Ir self-diffusion along the Σ9 (221)[1-10] symmetric tilt grain boundary in fcc Ir by DFT-PBEsol (remark: the same calculation in r2SCAN missed its lab check) -> vacancy migration barrier along [1-10] (Ir vacancy) 1.41 eV, vacancy migration barrier along [11-4] (Ir vacancy) 1.47 eV, migration energy of the Ir self-interstitial atom (SIA) in the [1-10] direction 1.58 eV, migration energy of the Ir self-interstitial atom (SIA) in the [11-4] direction 1.97 eV
Ir self-diffusion along the coincidence interface of Ir(111) with N-terminated wurtzite AlN(000-1), 4:3 lattice match, 30° rotation, strains of 1% and 1% in AlN by RPBE (remark: the same calculation in r2SCAN missed its lab check; an idealized interface) -> vacancy migration barrier along [-101] (Ir vacancy) 1.38 eV, vacancy migration barrier along [1-21] (Ir vacancy) 1.38 eV, migration energy of the Ir self-interstitial atom (SIA) in the [-101] direction 2.25 eV, migration energy of the Ir self-interstitial atom (SIA) in the [1-21] direction 2.25 eV